| Compound | Case | Method | Remark | κ$_{lat}$ at 300 K with the defects modeled as pure mass disorder [W/(m·K)] |
|---|---|---|---|---|
| zinc-blende silicon carbide | carbon-site manganese, q = +2, spin moment 3 μB, Mn relaxed off-site into an interstitial-vacancy-like configuration, defect density 1e20 cm⁻³, without phonon-carrier scattering | HSE06 (partly with r²SCAN force constants) + T-matrix and Boltzmann transport | the same calculation in r2SCAN missed its lab check on dopants that give free carriers; leaves out scattering by the defect's spin or reorientation; may not be converged in the phonon mesh; from a small supercell, whose images affect the defect strongly | 289 |